First-principles data

Task: estimate the DFT-LDA result for Li2Zn2AsP [P-4m2] (remark: doubtful).
Answer: mean electronic relative permittivity 11.02 and long-wavelength refractive index (mean over directions) 3.319